Computed values

Calculations on LaYCu<sub>2</sub>O<sub>4</sub> (P-3m1) with WC yield an effective mass of electrons of 0.85 m_e.
Calculations on ordered Mg<sub>0.5</sub>Zn<sub>0.5</sub>La<sub>2</sub>Ag (R-3m) with v2-sregTM yield a computed band-gap energy of 0.00 eV.
Calculations on InAl<sub>5</sub>AsSb<sub>5</sub> (P3m1) with SevenNet-l3i5 (machine-learned potential) yield a compression modulus of 48 GPa.
With EAM (force field), we obtain for Ta<sub>4</sub>CoCu<sub>3</sub>Al<sub>4</sub> (Amm2) (pressure: 5 GPa) a V/N of 14.6 Å³/atom.
Calculations on Pb<sub>3</sub>CdSSe<sub>3</sub> (Imm2) (+2% uniaxial strain parallel to [100]) with r2SCAN+rVV10 yield a V/N of 27.1 Å³/atom.
Calculations on TiRh<sub>2</sub>Al (Fm-3m) with DFT-r2SCAN yield a DOS within ~0.2 eV of E<sub>F</sub> of 0.758 states/eV per atom, an average electron speed at the Fermi level of 2.788 10⁵ m/s, a second-order elastic constant C<sub>11</sub> of 195.6 GPa, a second-order elastic constant C<sub>12</sub> of 222.0 GPa and a second-order elastic constant C<sub>44</sub> of 101.7 GPa.
With SevenNet-l3i5 (machine-learned potential), we obtain for PdSiTe (Pca2<sub>1</sub>) ((100) biaxial strain, ε = +1%) a V/N of 20.6 Å³/atom.
Calculations on Ge3SSe3Te2 (P3m1) with PET-OMAD-S (machine-learned potential) (remark: doubtful: it includes the strain energy of another functional's geometry) yield an enthalpy of formation of -0.11 eV atom⁻¹.
With DFT-HSE06, we obtain for Mg<sub>2</sub>SnZnO<sub>4</sub> (P2/m) (pressure: 8 GPa) a computed E<sub>g</sub>^dir of 1.917 eV.
Calculations on TaPd (P4/nmm) with HISS yield a V/N of 16.2 Å³/atom.
With rVV10, we obtain for C<sub>2</sub>H<sub>2</sub>N<sub>6</sub>O<sub>4</sub> (P2<sub>1</sub>/c) (pressure: 4 GPa) a lowest q = 0 optical phonon frequency ν<sub>opt</sub> (minus sign if imaginary) of 48.05 cm^-1.
With PET-OMat-S (machine-learned potential), we obtain for Pd<sub>9</sub>CuSn<sub>2</sub> (P4/mmm) (+1% uniaxial strain parallel to [110]) a V/N of 15.9 Å³/atom.